r2SCAN gives RhIrZnGe (rhodium iridium zinc germanide) [F-43m] an imaginary part of the interband dielectric function at 0.5 eV of 30, an imaginary part of the interband dielectric function at 0.75 eV of 34, an imaginary part of the interband dielectric function at 1 eV of 29, an imaginary part of the interband dielectric function at 1.25 eV of 22, an imaginary part of the interband dielectric function at 1.5 eV of 19 and an imaginary part of the interband dielectric function at 2 eV of 18. r2SCAN predicts that Hf2Zn3Ga3 intermetallic [Pmmm] has an imaginary part of the interband dielectric function at 0.5 eV of 8.9, an imaginary part of the interband dielectric function at 0.75 eV of 8.3, an imaginary part of the interband dielectric function at 1 eV of 9.3, an imaginary part of the interband dielectric function at 1.25 eV of 11, an imaginary part of the interband dielectric function at 1.5 eV of 15 and an imaginary part of the interband dielectric function at 2 eV of 25.